Computed values

We ran DFT-PBEsol on the (100) surface of Ti2VGe2 [P4/mbm] (9.8 Å film) and found that its work function is 4.09 eV.